Simulation summary

| Formula | Space group | Case | lab value | Method | Result |
|---|---|---|---|---|---|
| rock-salt MgSe | Fm-3m | -3% uniaxial strain along [111] | unstrained MgSe (rock salt, Fm-3m): electronic permittivity 5.9, refractive index 2.44 (at 589 nm) | r2SCAN meta-GGA | direction-averaged optical dielectric constant 5.767; n_avg (long-wavelength limit, mean over directions) 2.401; double refraction (ne − no) -0.013 |
| LiLuNiSn | F-43m | +1% biaxial strain in the (001) plane | - | OFR2 | E_strain 1.777 meV atom⁻¹; average of the two in-plane principal stresses (tension taken as positive) 1.871 GPa |
| ScBiO3 (scandium bismuth oxide) | Cc | under biaxial strain of +3% in the (100) plane | - | r2SCAN meta-GGA | E_strain 14.11 meV atom⁻¹; average of the two in-plane principal stresses (tension taken as positive) 5.218 GPa |
| K2Au2ICl3 | Cm | - | - | PET-OMAD-S (machine-learned potential) | isotropic shear modulus μ (Hill approximation) 2.24 GPa; Hill-averaged Young's modulus 6.03 GPa; max. Γ phonon freq. (computed cell) 339.8 1/cm; νH 0.346; longitudinal wave velocity of the polycrystalline aggregate 1.512 km/s; polycrystalline transverse sound velocity 0.733 km/s |